Calculated properties

When full-Heusler Ni<sub>2</sub>SnZr is calculated with PBEsol, the ρ is 9.013 g/cm^3, the mean nearest-neighbour (NN) spacing is 2.695 Å, the unit cell dimension a is 6.225 Å and the mean distance between the nickel site and the 8 closest atoms is 2.695 Å. Experiment gives it a density of 8.82 g/cm³ (MnCu2Al type (Heusler), X-ray density, X-ray powder diffraction) and a = 6.27 Å (MnCu2Al type (Heusler), X-ray powder diffraction). When intermetallic Ni<sub>4</sub>Ru<sub>5</sub>Cu [P4/mmm] is calculated with r²SCAN, the ρ is 10.96 g/cm^3, the mean nearest-neighbour (NN) spacing is 2.562 Å, the unit cell dimension a is 2.576 Å, the lattice parameter c is 18.36 Å and the mean distance between the ruthenium site and the 12 closest atoms is 2.583 Å. We ran HSE06 on Mg<sub>5</sub>Zn<sub>3</sub>S<sub>8</sub> (magnesium zinc sulfide) [Pm] and found that its ρ is 2.759 g/cm^3, its mean nearest-neighbour (NN) spacing is 2.390 Å, its unit cell dimension a is 6.840 Å, its b-axis lattice constant is 3.940 Å, its lattice parameter c is 13.03 Å and its lattice angle β of the conventional cell is 100.1 degrees. We ran PBEsol on CsCl-type neptunium monoselenide and found that its ρ is 12.57 g/cm^3, its mean nearest-neighbour (NN) spacing is 3.004 Å, its unit cell dimension a is 3.469 Å and its mean distance between the selenium site and the 8 closest atoms is 3.004 Å. We ran r²SCAN on TiIrGe [P-62m] and found that its ρ is 11.37 g/cm^3, its mean nearest-neighbour (NN) spacing is 2.540 Å, its unit cell dimension a is 6.401 Å, its lattice parameter c is 3.861 Å and its minimum pair distance r<sub>min</sub> around Ir sites is 2.442 Å. When intermetallic InCu<sub>2</sub>Sn<sub>4</sub> [R-3m] is calculated with r²SCAN, the ρ is 7.397 g/cm^3, the mean nearest-neighbour (NN) spacing is 2.754 Å, the unit cell dimension a is 4.470 Å, the lattice parameter c is 27.90 Å and the mean distance between the indium site and the 8 closest atoms is 3.032 Å. We ran PBEsol on CdKNaS<sub>4</sub>Sn [C2] and found that its ρ is 3.610 g/cm^3, its mean nearest-neighbour (NN) spacing is 2.587 Å, its unit cell dimension a is 8.405 Å, its b-axis lattice constant is 25.65 Å, its lattice parameter c is 6.806 Å and its lattice angle β of the conventional cell is 127.6 degrees. When intermetallic MnCoPtAu<sub>6</sub> [Cm] is calculated with r²SCAN, the ρ is 16.73 g/cm^3, the mean nearest-neighbour (NN) spacing is 2.782 Å, the unit cell dimension a is 9.144 Å, the b-axis lattice constant is 4.057 Å, the lattice parameter c is 8.539 Å and the lattice angle β of the conventional cell is 110.9 degrees.